First-principles data

At the DFT-HSE06 level, monoclinic Na$_3$Fe$_5$O$_9$ in #15 shows a magnetic moment per atom of 0.0 Bohr magnetons per atom.
According to HSEsol, K8Ag8YBi7Cl40 in P-1 has a magnetic moment per atom of 0.0 Bohr magnetons per atom.
At the DFT (LDA) level, GaSbO4 in Cmmm shows a magnetic moment per atom of 0.0 Bohr magnetons per atom.
According to DFT-r2SCAN, monoclinic FePdSb$_6$ in #12 has a magnetic moment per atom of 0.0 Bohr magnetons per atom.
At the DFT-r2SCAN level, orthorhombic Ca$_2$HfO$_4$ in #61 shows a magnetic moment per atom of 0.0 Bohr magnetons per atom.
At the OFR2 level, triclinic ordered TiGe$_{0.125}$Si$_{0.875}$ in #2 shows a magnetic moment per atom of 0.0 Bohr magnetons per atom.
According to DFT-r2SCAN, Zr6Ti4Al3Sb3 in P-62m has a magnetic moment per atom of 0.0 Bohr magnetons per atom.
At the DFT-r2SCAN level, hexagonal YAu$_3$Zn$_2$ in #194 shows a magnetic moment per atom of 0.0 Bohr magnetons per atom.
According to DFT-r2SCAN, trigonal HgCd$_2$Te$_3$ in #156 has a magnetic moment per atom of 0.0 Bohr magnetons per atom.
According to r²SCAN+U, monoclinic Hf$_2$SnO$_6$ in #12 has a magnetic moment per atom of 0.0 Bohr magnetons per atom.
At the DFT-r2SCAN level, La5Pd5Cu2 in C2/m shows a magnetic moment per atom of 0.0 Bohr magnetons per atom.
According to optB86b-vdW, trigonal LiNb$_2$Te$_4$ in #156 has a magnetic moment per atom of 0.0 Bohr magnetons per atom.